Computed values

[r2SCAN] 4H-carborundum, B in an interstitial position, 4H, q = +3: on-site force constant of B (softest direction) = 11.2 eV/Å², on-site force constant of B (intermediate direction) = 11.2 eV/Å², on-site force constant of B (stiffest direction) = 12.1 eV/Å²
[PBEsol] c-diindium trioxide, B at the In position, In site with C2 symmetry, neutral charge state, off-site B resembling an interstitial-vacancy pair: on-site force constant of B (softest direction) = 15.2 eV/Å², on-site force constant of B (intermediate direction) = 35.0 eV/Å², on-site force constant of B (stiffest direction) = 38.7 eV/Å²
[PBEsol] zinc monoxide, B at the Zn position, net charge +1 e: on-site force constant of B (softest direction) = 20.6 eV/Å², on-site force constant of B (intermediate direction) = 20.6 eV/Å², on-site force constant of B (stiffest direction) = 20.8 eV/Å²
[r2SCAN] wurtzite beryllium monoxide [P63mc], B at the Be position, charge state -1, B relaxed off-center: on-site force constant of B (softest direction) = 21.9 eV/Å², on-site force constant of B (intermediate direction) = 25.6 eV/Å², on-site force constant of B (stiffest direction) = 31.7 eV/Å²
[HSE06] monoclinic gallium sesquioxide, B at the Ga position, boron relaxed away from the tetrahedral gallium site, charge-neutral: on-site force constant of B (softest direction) = 13.1 eV/Å², on-site force constant of B (intermediate direction) = 41.8 eV/Å², on-site force constant of B (stiffest direction) = 44.5 eV/Å²
[HSE06] MgO [Fm-3m], B on O's site, charge +3, B relaxed off the site, like an interstitial beside a vacancy: on-site force constant of B (softest direction) = 23.9 eV/Å², on-site force constant of B (intermediate direction) = 27.0 eV/Å², on-site force constant of B (stiffest direction) = 27.0 eV/Å²
[PBEsol] gallium monoarsenide, B at the As position, net charge -2 e: on-site force constant of B (in any direction) = 13.3 eV/Å²
[r2SCAN] β-Si3N4 [P63/m], B on Si's site, charge -1: on-site force constant of B (softest direction) = 18.9 eV/Å², on-site force constant of B (intermediate direction) = 20.3 eV/Å², on-site force constant of B (stiffest direction) = 21.1 eV/Å²
[PBEsol] diamond (carbon), B in an interstitial position, net charge -1 e (remark: from a small supercell, whose images affect the defect strongly): on-site force constant of B (softest direction) = 33.7 eV/Å², on-site force constant of B (intermediate direction) = 35.8 eV/Å², on-site force constant of B (stiffest direction) = 39.6 eV/Å²
[HSE06] elemental silicon, substitutional B atom, net charge -1 e: on-site force constant of B (in any direction) = 13.6 eV/Å²
[r2SCAN] indium monoarsenide, B at the As position, net charge -2 e (remark: the host's gap nearly or wholly closes in this functional): on-site force constant of B (in any direction) = 11.2 eV/Å²